triclinic NaZnHP2O7 (P-1) / r2SCAN / rigidity modulus 35.7 GPa / elastic modulus 90.6 GPa / ν 0.27 / density 3.39 g/cm3 / modulus of hydrostatic compression 64.1 GPa / universal anisotropy factor AU 0.46
Ti4SnSb2 (I-42d) / r2SCAN / rigidity modulus 62.0 GPa / elastic modulus 145 GPa / ν 0.17 / density 6.66 g/cm3 / modulus of hydrostatic compression 73.5 GPa / universal anisotropy factor AU 0.15
Sc2InSe (P63/mmc) / r2SCAN / rigidity modulus 42.6 GPa / elastic modulus 107 GPa / ν 0.26 / density 5.23 g/cm3 / modulus of hydrostatic compression 73.6 GPa / universal anisotropy factor AU 0.58
C18H26CuN4O4 (P-1) / r2SCAN+rVV10 / rigidity modulus 6.0 GPa / elastic modulus 15.7 GPa / ν 0.31 / density 1.55 g/cm3 / modulus of hydrostatic compression 12.4 GPa / universal anisotropy factor AU 6.7
La7Ir3 (P63mc) / r2SCAN / rigidity modulus 16.1 GPa / elastic modulus 43.7 GPa / ν 0.36 / density 8.70 g/cm3 / modulus of hydrostatic compression 50.2 GPa / universal anisotropy factor AU 0.16
cubic Co22B6Sb (Fm-3m) / r2SCAN / rigidity modulus 106 GPa / elastic modulus 277 GPa / ν 0.30 / density 8.58 g/cm3 / modulus of hydrostatic compression 232 GPa / universal anisotropy factor AU 0.13
monoclinic KGd2CuMo4O16 (C2/c) / r2SCAN / rigidity modulus 29.7 GPa / elastic modulus 76.2 GPa / ν 0.28 / density 5.42 g/cm3 / modulus of hydrostatic compression 55.1 GPa / universal anisotropy factor AU 0.50
tetragonal MnCr2F8 (manganese chromium fluoride) (I-42m) / r2SCAN+U / rigidity modulus 39.8 GPa / elastic modulus 107 GPa / ν 0.34 / density 4.21 g/cm3 / modulus of hydrostatic compression 109 GPa / universal anisotropy factor AU 0.58
trigonal Zr3VIn2C2 (zirconium vanadium indium carbide) (P3m1) / r2SCAN / rigidity modulus 87.9 GPa / elastic modulus 213 GPa / ν 0.21 / density 6.96 g/cm3 / modulus of hydrostatic compression 122 GPa / universal anisotropy factor AU 0.02
rhombohedral Pd3In2Se2 (palladium indium selenide) (R-3m) / r2SCAN / rigidity modulus 22.6 GPa / elastic modulus 61.7 GPa / ν 0.36 / density 8.45 g/cm3 / modulus of hydrostatic compression 74.5 GPa / universal anisotropy factor AU 1.4
hexagonal MgHf4InN2 (magnesium hafnium indium nitride) (P-6m2) / r2SCAN / rigidity modulus 87.5 GPa / elastic modulus 216 GPa / ν 0.23 / density 10.8 g/cm3 / modulus of hydrostatic compression 135 GPa / universal anisotropy factor AU 0.14
triclinic Mg8InGa2 intermetallic (P-1) / r2SCAN / rigidity modulus 20.3 GPa / elastic modulus 52.9 GPa / ν 0.31 / density 3.22 g/cm3 / modulus of hydrostatic compression 45.6 GPa / universal anisotropy factor AU 0.07
orthorhombic RbBi3S5 (rubidium bismuth sulfide) (Pnma) / r2SCAN+rVV10 / rigidity modulus 14.8 GPa / elastic modulus 39.0 GPa / ν 0.32 / density 5.75 g/cm3 / modulus of hydrostatic compression 35.4 GPa / universal anisotropy factor AU 0.59
rhombohedral cesium metaborate (R-3c) / r2SCAN / rigidity modulus 8.2 GPa / elastic modulus 22.3 GPa / ν 0.36 / density 3.86 g/cm3 / modulus of hydrostatic compression 23.6 GPa / universal anisotropy factor AU 0.73; vs expt.: CsBO2 (cubic): density 3.7 g/cm³ (approximate)
MgPd4Zn3 (P4/mmm) / r2SCAN / rigidity modulus 56.2 GPa / elastic modulus 149 GPa / ν 0.33 / density 9.38 g/cm3 / modulus of hydrostatic compression 143 GPa / universal anisotropy factor AU 1.2
cubic WFe4Ru intermetallic (F-43m) / r2SCAN / rigidity modulus 93.7 GPa / elastic modulus 245 GPa / ν 0.31 / density 11.2 g/cm3 / modulus of hydrostatic compression 211 GPa / universal anisotropy factor AU 0.28
triclinic Cs4Fe2S5 (cesium iron sulfide) (P-1) / r2SCAN+rVV10 / rigidity modulus 9.3 GPa / elastic modulus 24.4 GPa / ν 0.30 / density 3.88 g/cm3 / modulus of hydrostatic compression 19.0 GPa / universal anisotropy factor AU 2.0
CuGaSeS (I212121) / r2SCAN / rigidity modulus 35.4 GPa / elastic modulus 92.1 GPa / ν 0.30 / density 5.04 g/cm3 / modulus of hydrostatic compression 77.2 GPa / universal anisotropy factor AU 0.80
C10H7NS (P-1) / r2SCAN+rVV10 / rigidity modulus 4.8 GPa / elastic modulus 12.5 GPa / ν 0.31 / density 1.41 g/cm3 / modulus of hydrostatic compression 10.4 GPa / universal anisotropy factor AU 4.3
C5H5BrCuN3O2 (P21/c) / r2SCAN+rVV10 / rigidity modulus 6.0 GPa / elastic modulus 16.1 GPa / ν 0.35 / density 2.51 g/cm3 / modulus of hydrostatic compression 16.7 GPa / universal anisotropy factor AU 3.3
tetragonal Ca4Pt intermetallic (I41/amd) / r2SCAN / rigidity modulus 15.7 GPa / elastic modulus 39.8 GPa / ν 0.27 / density 3.41 g/cm3 / modulus of hydrostatic compression 28.1 GPa / universal anisotropy factor AU 0.19
trigonal ScHf3Zn8 intermetallic (P3m1) / r2SCAN / rigidity modulus 69.5 GPa / elastic modulus 173 GPa / ν 0.24 / density 9.41 g/cm3 / modulus of hydrostatic compression 113 GPa / universal anisotropy factor AU 0.00
orthorhombic SrAuIn intermetallic (Pnma) / r2SCAN / rigidity modulus 20.9 GPa / elastic modulus 55.7 GPa / ν 0.33 / density 8.41 g/cm3 / modulus of hydrostatic compression 54.9 GPa / universal anisotropy factor AU 1.0
cubic CuNiCo4Se8 (copper nickel cobalt selenide) (F-43m) / r2SCAN / rigidity modulus 39.7 GPa / elastic modulus 106 GPa / ν 0.33 / density 6.79 g/cm3 / modulus of hydrostatic compression 105 GPa / universal anisotropy factor AU 0.01
orthorhombic ScMg2Ir intermetallic (Cmcm) / r2SCAN / rigidity modulus 29.0 GPa / elastic modulus 78.2 GPa / ν 0.35 / density 6.06 g/cm3 / modulus of hydrostatic compression 84.4 GPa / universal anisotropy factor AU 3.2
PuSi (Pnma) / r2SCAN / rigidity modulus 54.7 GPa / elastic modulus 133 GPa / ν 0.22 / density 10.1 g/cm3 / modulus of hydrostatic compression 78.5 GPa / universal anisotropy factor AU 0.29; vs expt.: density 10.15 g/cm³ (orthorhombic, B27 (FeB type), calculated from lattice constants, X-ray)
orthorhombic Ba5TaN4F2 (Amm2) / r2SCAN / rigidity modulus 22.7 GPa / elastic modulus 60.4 GPa / ν 0.33 / density 6.10 g/cm3 / modulus of hydrostatic compression 59.6 GPa / universal anisotropy factor AU 0.49
C10H8CuN2O6V2 (P-1) / r2SCAN+rVV10 / rigidity modulus 12.6 GPa / elastic modulus 32.6 GPa / ν 0.29 / density 2.32 g/cm3 / modulus of hydrostatic compression 24.0 GPa / universal anisotropy factor AU 2.6
Hf3GaC2 (P63/mmc) / r2SCAN / rigidity modulus 130 GPa / elastic modulus 310 GPa / ν 0.20 / density 11.6 g/cm3 / modulus of hydrostatic compression 169 GPa / universal anisotropy factor AU 0.06
orthorhombic YCu2ZnGa intermetallic (Imm2) / r2SCAN / rigidity modulus 16.5 GPa / elastic modulus 46.9 GPa / ν 0.42 / density 6.94 g/cm3 / modulus of hydrostatic compression 95.0 GPa / universal anisotropy factor AU 26
orthorhombic ZnSnP14 (zinc tin phosphide) (Pnma) / r2SCAN / rigidity modulus 21.6 GPa / elastic modulus 52.2 GPa / ν 0.21 / density 3.02 g/cm3 / modulus of hydrostatic compression 22.6 GPa / universal anisotropy factor AU 2.9
cubic CuV4S8 (copper vanadium sulfide) (F-43m) / r2SCAN / rigidity modulus 22.3 GPa / elastic modulus 61.2 GPa / ν 0.37 / density 3.84 g/cm3 / modulus of hydrostatic compression 78.1 GPa / universal anisotropy factor AU 0.07